Simulation summary

Within HSE06, Rh_Hf in monoclinic hafnium oxide (charge 0, spin 1/2, about C1 symmetry, nucleus: O with 1 Rh at 2.09 Å and 3 Hf at 2.17 to 2.27 Å, 2.09 Å from the atom with the most spin) is found to have a principal ¹⁷O hyperfine value (smallest in size) of -4.56 MHz, a principal ¹⁷O hyperfine value (middle in size) of -5.66 MHz, a principal ¹⁷O hyperfine value (largest in size) of -30.9 MHz and a core-polarization part of the isotropic ¹⁷O hyperfine coupling of 5.93 MHz.
The Si_Al–N_O complex in sapphire (alumina) (charge +1, spin 1/2, about C1 symmetry, nucleus: O with 4 Al at 1.85 to 2.02 Å, 2.69 Å from the atom with the most spin) was studied in HSE06, where its principal ¹⁷O hyperfine value (smallest in size) equals -4.64 MHz, its principal ¹⁷O hyperfine value (middle in size) equals -4.65 MHz, its principal ¹⁷O hyperfine value (largest in size) equals -21.7 MHz and its core-polarization part of the isotropic ¹⁷O hyperfine coupling equals 4.34 MHz.